Computed values

At the DFT (LDA) level, TiSSe (space group P63mc) (remark: doubtful) shows a density of states within about 0.2 eV of the Fermi level of 0.286 states/eV per atom.